Formula	Symmetry	Case	Theory	Remark	Result
4H-SiC	-	substitutional F on the C site, 4H polytype, charge 0, spin 1/2, on the quasi-cubic site of C, about Cs symmetry, nucleus: Si with 4 C at 1.88 to 1.89 Å, 4.93 Å from the atom with the most spin, mean of 2 alike	PBEsol on HSE06 geometries	-	net spin on the atom (in its Voronoi cell) 0.008 electrons
polar orthorhombic (Pca21) HfO2 with Be on 9.38% of the cation sites and compensating vacancies on 4.69% of the O sites	-	stress-free, one quasi-random Hf29Be3O61 cell, single domain, axis 1 the long one and 3 along the polarization as counted from fluorite	HSE06	not checked against measurements; the polar phase is strongly distorted; a more distorted form of the stress-free polar phase is lower	piezoelectric constant e33 -0.78 C/m²; piezoelectric constant e31 -1.13 C/m²; piezoelectric constant e32 -0.95 C/m²; piezoelectric constant e15 -0.10 C/m²; piezoelectric constant e24 0.44 C/m²
hydroxylated monoclinic HfO2(-111), with 2.3 terminal OH and 2.3 bridging OH per nm²	-	Cl atom (bonded to Si, and to Hf of the surface) of intact adsorbed SiMe3Cl, coverage 0.76 per nm²	HSE06 ΔSCF on r²SCAN+rVV10 geometries	not checked against measurements; at best metastable, as a reacted form is lower	core-level Cl 2p3/2 binding-energy shift (relative to Cl bonded to Si in gaseous SiMe3Cl) -0.04 eV
the gas-phase addition RuOF4 + NH3 → Ru(NH2)(OH)F4	-	-	r²SCAN-D4//ωB97X-D3(BJ)	not checked against measurements; spin-contaminated	reaction enthalpy at 298 K -44.8 kJ/mol
tetragonal (P42/nmc) ZrO2 with Ta on 12.5% of the cation sites and compensating vacancies on 3.12% of the cation sites	-	stress-free, one quasi-random Zr27Ta4O64 cell	r2SCAN	not checked against measurements	calculated band gap (counting any defect levels) 4.06 eV
neutral loss of NH2 on electron ionization of gaseous SiCl(NH2)2 (products: SiCl(NH2)⁺ + NH2 + 2 e⁻)	-	-	r²SCAN-D4//ωB97X-D3(BJ)	not checked against measurements	thermochemical threshold energy at 0 K 11.33 eV
a-Ga2O3	-	Ga atom (bonded to 4 O; 3.76 Å from the defect) at interstitial H (charge +1; as a hydroxyl; nearest metals Ga at 2.5 Å, Ga at 2.6 Å, Ga at 2.6 Å, Ga at 3.2 Å and Ga at 3.3 Å)	r2SCAN	such values missed their lab check; a learned potential made the glass	quadrupole coupling C_Q of ⁷¹Ga -7.7 MHz; field-gradient asymmetry η 0.70
bond cleavage in CH3NCH* to yield CH3N* and CH* on the Si-terminated TiSi(210) slab (bulk cell with b < c < a)	-	-	optB88-vdW//rev-vdW-DF2	not checked against measurements	reaction energy (each species adsorbed separately) -0.85 eV
free-standing (0001) film of 5 cation layers cut from layered hexagonal (P63/mmc) AlN	-	indexed on a 3.3 × 3.3 × 4.1 Å cell, bare	one-shot HSE06 on r²SCAN+rVV10 orbitals and geometries	not checked against measurements; the k-mesh can miss a band edge	ionisation energy (mean of both faces) 6.30 eV; electron affinity (mean of both faces) 1.54 eV; calculated band gap (counting any surface states) 4.77 eV
Hf2Si	I4/mcm	interstitial O	LAK + defect scattering theory	not checked against measurements	residual resistivity in the dilute limit (averaged over directions) 38.0 μΩ cm per at.%
Cu3Al	No. 59	single Al self-diffusion hop by the vacancy mechanism, 4.19 Å jump with fractional vector -1, 0, 0, with the a axis shorter than b	RPBE	not checked against measurements	energy barrier 3.52 eV
polar orthorhombic (Pca21) HfO2 with Al on 12.5% of the cation sites and compensating vacancies on 3.12% of the O sites, with the dopants filling adjacent cation planes in turn, normal to the polar phase's c axis	-	stress-free, Hf28Al4O62 cell, lowest unconstrained path found for polarization reversal in 32 formula units	LDA	not checked against measurements	switching barrier 42.8 meV per formula unit
reaction SeS(g) + e⁻ → Se⁺(g) + S⁻(g) + e⁻	-	-	r²SCAN-D4//ωB97X-D3(BJ)	not checked against measurements	thermochemical threshold energy at 0 K 11.79 eV
Si3N4/Ru(0001) interface with hcp Ru and a thin melt-quenched Si3N4 layer	-	layer of 48 atoms per nm², mean of 2 samples, 101 Å² surface cell	r²SCAN + Boltzmann transport	this method missed its lab check; a learned potential made the layer	diffuseness 1 - p of electron scattering (share of drift momentum lost, 0 if specular) 0.797; added resistivity times thickness per surface of a thick film 5.70 μΩ cm nm
a-InZnO (In:Zn = 2:1)	-	O atom (bonded to 3 In and 1 Zn; 3.14 Å from the defect) at interstitial H (charge +1; as a hydroxyl; nearest metals In at 2.4 Å, In at 2.7 Å, In at 2.8 Å, In at 2.9 Å and In at 3.3 Å)	r2SCAN	not checked against measurements; a learned potential made the glass; without the cell's charged background, about 0.2 eV higher per unit of positive charge; with the core hole its sign may differ	initial-state O 1s binding-energy shift (relative to its element's mean in the defect-free film) 0.13 eV; initial-state O 1s binding-energy shift (relative to the same atom without the defect) 0.04 eV
Al dopant on the Zr site at the 180° (010) domain wall in orthorhombic Pca2_1 ZrO2	-	with the tetragonal pattern kept and the polar layers in register, charge -1, defect at (0, 0, 0) of the non-polar parent's cell, one defect per 54 Å² of wall	r²SCAN+rVV10	not checked against measurements; uncorrected for its images' field, which can attract the wall	size of its energy difference between the two domains 0.000 eV
a-InGaZnO4	-	Ga atom (bonded to 4 O; 3.25 Å from the defect) at interstitial H (charge +1; as a hydroxyl; nearest metals Ga at 2.4 Å, Ga at 2.7 Å, Zn at 2.7 Å, Ga at 2.8 Å and Ga at 3.2 Å)	r2SCAN	such values missed their lab check; a learned potential made the glass; includes a lasting rearrangement of the glass	quadrupole coupling C_Q of ⁷¹Ga 9.5 MHz; field-gradient asymmetry η 0.63
one Rh atom on free-standing monolayer 1T-TiS2 with two S vacancies, one in each face and as close as they can be	-	-	HSE06+rVV10 on r²SCAN+rVV10 geometries	the same calculation in r2SCAN+rVV10 missed its lab check; includes a lasting relaxation of the sheet; the empty opening is metastable	binding energy (at its deepest site, against the free atom, positive if bound) 4.67 eV; energy relative to the free atom (at the transition state for passing through) -3.76 eV; energy relative to an adatom on the pristine sheet (at its deepest site) -0.63 eV; energy relative to an adatom on the pristine sheet (at the transition state for passing through) 0.27 eV
amorphous HfF4	-	reaction Hf(acac)2* + F* + Sn(acac)2(g) → Hf(acac)3* + SnF(acac)(g) at a top Hf atom (originally bonded to 6 F), 1.39 nm² cell	r²SCAN+rVV10	not checked against measurements; a state may be metastable; crowded by its periodic images; includes a rearrangement of the surface; one site of one small amorphous model	reaction energy of the ligand's uptake 0.20 eV
unsupported (112) nanosheet comprising 8 cationic layers of t-Hf0.5Zr0.5O2 (P42/nmc)	-	indexed on a 3.6 × 3.6 × 5.2 Å cell, Hf and Zr in alternate planes, with 1 × (3 O replaced by 2 N) on each face per 37 Å² cell	r²SCAN+rVV10	not checked against measurements; it may have no barrier to the lower form; only metastable; the k-mesh can miss a band edge	ionisation energy (face with the higher vacuum level) 5.53 eV; ionisation energy (face with the lower vacuum level) 5.45 eV; electron affinity (face with the higher vacuum level) 1.81 eV; electron affinity (face with the lower vacuum level) 1.73 eV; calculated band gap (counting any surface states) 3.72 eV
Al(CH3CH(CH2)CH3)(Me-amd)* → Al(Me-amd)* + CH3CH(CH2)CH3* on the Al/Ir-terminated IrAl(110) surface	-	Me-amd: N,N'-dimethylacetamidinate	harmonic transition-state theory on r²SCAN+rVV10//rev-vdW-DF2	the same calculation in rev-vdW-DF2 missed its lab check on barriers	log10 of the forward rate constant in s⁻¹ (200 °C) 5.1; log10 of the forward rate constant in s⁻¹ (300 °C) 6.6; log10 of the forward rate constant in s⁻¹ (400 °C) 7.7; log10 of the backward rate constant in s⁻¹ (300 °C, per site at unit coverages) 3.3
CH3CN adsorbed on Co/Si-terminated CoSi(100)	-	-	rev-vdW-DF2	-	zero-point energy change on adsorption 0.04 eV; net Bader charge on the adsorbate -0.68 e; work function change on adsorption (one adsorbate per 1.17 nm²) -0.60 eV; highest harmonic wavenumber of the adsorbate 3030 cm-1
α-quartz SiO2	No. 154	C-C pair (C_Si–C_O), charge 0, C1 symmetry, atom: the defect's C nearest to C, with 1 C, 1 O and 1 Si as neighbours	r2SCAN	-	single-atom (Einstein) wavenumber (stiffest axis, with all other atoms held) 1192 cm-1; single-atom (Einstein) wavenumber (middle axis, with all other atoms held) 966 cm-1; single-atom (Einstein) wavenumber (softest axis, with all other atoms held) 452 cm-1
B1 TaC	-	substitutional O on the C site	PBEsol	not checked against measurements	relaxation volume 1.3 Å³; slope of the formation energy with tensile biaxial strain in the (001) plane -46 meV/%; slope of the formation energy with tensile strain under uniaxial stress along [100] -20 meV/%
hydroxylated α-Al2O3(0001), with 15.3 bridging OH per nm²	-	reaction O-H* + Ti(OiPr)4 → O-Ti(OiPr)3* + iPrOH (first ligand exchange), 1.37 nm² cell	RPBE//r²SCAN+rVV10	r2SCAN+rVV10 missed its lab check on barriers	activation barrier (from the adsorbed state) 1.44 eV; transition-state energy (relative to the separated reactants) 2.31 eV; reverse barrier (from the adsorbed products) 1.40 eV; overall barrier (largest rise from any state to a later one, desorption included) 2.31 eV
CoCl2(10-14) slab	-	reaction CoI2* → Co vacancy + CoI2(g) at a top Co atom (originally bonded to 5 Cl), 1.49 nm² cell	RPBE//r²SCAN+rVV10	not checked against measurements	desorption energy of the etch product 0.58 eV
breakdown of CHC(O)NC already adsorbed on ruthenium (10-15) into CNCO* and CH*	-	-	rev-vdW-DF2	-	C-C distance in the transition state (breaking bond) 1.83 Å; magnitude of the transition state's imaginary frequency (rigid slab) 414 cm-1; net Bader charge on the adsorbate in the transition state -1.43 e; zero-point correction to the forward barrier -0.04 eV
aqueous-phase reaction [Sr(H2O)9]²⁺ + NH2OH → [Sr(NH2OH)(H2O)7]²⁺ + 2 H2O	-	ligand, in any protonation state: hydroxylamine	r²SCAN-D4/SMD//B3LYP-D4 with no outer waters	the same calculation in ωB97M-V/SMD missed its lab check; the method's mean absolute error on like measurements is 8.8 log units	log10 of the binding constant at 25 °C -0.6
PbTiO3(001) thin-film capacitor (polar tetragonal P4mm phase) with Ir-terminated IrAl(001) electrodes at zero bias (short circuit)	-	17 cation planes thick, ending in PbO, CsCl-type IrAl strained to fit the film, abrupt single-domain model	TASK on r²SCAN+rVV10 geometries	the same calculation in HSE06 missed its lab check; the electrode is strained by up to 8.3%; sensitive to the k-mesh	electron barrier (interface that the polarization points away from) 1.01 eV; electron barrier (interface that the polarization points toward) 0.91 eV; hole barrier (interface that the polarization points away from) 1.53 eV; hole barrier (interface that the polarization points toward) 1.63 eV
gas-phase oxidative-addition pathway from RhCl(PF3) + SiH2Cl2 to RhH(SiHCl2)Cl(PF3)	-	-	ωB97M-V//ωB97X-D3(BJ)	this method missed its lab check on transition metals' reaction enthalpies	reaction enthalpy at 298 K -176.7 kJ/mol; Gibbs energy of reaction at 100 °C and 1 bar -109.2 kJ/mol; Gibbs energy of reaction at 200 °C and 1 bar -90.4 kJ/mol; Gibbs energy of reaction at 300 °C and 1 bar -71.7 kJ/mol; Gibbs energy of reaction at 400 °C and 1 bar -53.1 kJ/mol
ZnO	-	substitutional Fe on the Zn site, charge +1, spin 5/2, about C3v symmetry, nucleus: Zn with 4 O at 1.95 to 2.03 Å, 3.26 Å from the atom with the most spin, mean of 9 alike	PBEsol on HSE06 geometries	the isotropic part lacks core polarization	isotropic ⁶⁷Zn hyperfine coupling a 1.11 MHz; axial ⁶⁷Zn hyperfine coupling b (A∥ = a + 2b) 0.28 MHz
gaseous BiMe2Et	-	-	PBE0-D3(BJ)	-	shortest Bi-C distance (centre to ligand) 2.252 Å; longest Bi-C distance (centre to ligand) 2.262 Å; intrinsic atomic orbital charge on the central Bi 0.70 e; Bader charge on the central Bi 0.93 e